Simulation summary

Q: What does PBEsol give for an IrCo2Ni2Al5(110) slab [#99] (8.2 Å thick film)?
A: The work function is 4.9 eV.

Q: What does BEEF-vdW give for a thin (100)-oriented layer of SrInP (~7 Å thick, indexed on the ordered crystal's axes, outermost Sr replaced by Ba)?
A: The work function is 3.5 eV.